First-principles data

* cadmium tantalum oxide (CdTaO$_{3}$) in Pm$\bar{3}$m, at the lattice parameters of HgTaO$_{3}$: WC density of states within about 0.2 eV of the Fermi level 0.395 states/eV per atom
* AlB2-type B$_{2}$Hf in P6/mmm: RPBE density of states within about 0.2 eV of the Fermi level 0.093 states/eV per atom
* SnGe9 in Imm2, +0.75% uniaxial strain along [100]: GFN1-xTB (tight binding) density of states within about 0.2 eV of the Fermi level 0.030 states/eV per atom, energy relative to the unstrained cell 0.375 meV/atom, uniaxial stress, positive in tension 0.552 GPa
* lanthanum indium nitride (LaInN$_{2}$) in P4/mmm, P = 12 GPa: WC density of states within about 0.2 eV of the Fermi level 0.284 states/eV per atom
* molybdenum titanium nitride (MoTi$_{2}$N$_{3}$) in P$\bar{3}$m1: DFT (LDA) density of states within about 0.2 eV of the Fermi level 0.524 states/eV per atom
* tin lead germanide (SnPbGe$_{2}$) in R3m, uniaxial strain ε = +0.5% along [0001]: DFT (PBE) density of states within about 0.2 eV of the Fermi level 0.128 states/eV per atom, energy relative to the unstrained cell 0.150 meV/atom, uniaxial stress, positive in tension 0.345 GPa
* magnesium iron oxide (MgFeO$_{2}$) in R$\bar{3}$m, (0001) biaxial strain, ε = -1.6%: DFT (PBEsol) density of states within about 0.2 eV of the Fermi level 0.363 states/eV per atom, mean Fermi velocity 2.084 10⁵ m/s, spin polarisation near the Fermi level -100 %, largest spin moment on one atom 3.484 μB, energy relative to the unstrained cell 5.222 meV/atom, mean in-plane stress, positive in tension -5.265 GPa
* HfTaC2 in R-3m: optB88-vdW density of states within about 0.2 eV of the Fermi level 0.281 states/eV per atom, mean Fermi velocity 7.388 10⁵ m/s
* AgGaSSe in Pm, (010) biaxial strain, ε = -2.25%: PBE+D3(BJ) (remark: doubtful) density of states within about 0.2 eV of the Fermi level 0.340 states/eV per atom, energy relative to the unstrained cell 7.821 meV/atom
* Cu2BC2 in I4/mmm, on the lattice of Li2BC2: DFT (PBEsol) density of states within about 0.2 eV of the Fermi level 0.312 states/eV per atom
* In3GaP4 in Pmmm, at 4.5 GPa: PW91 (remark: doubtful) density of states within about 0.2 eV of the Fermi level 0.372 states/eV per atom
* platinum palladium silicide (PtPdSi$_{2}$) in Pmn2$_{1}$: revTPSS density of states within about 0.2 eV of the Fermi level 0.240 states/eV per atom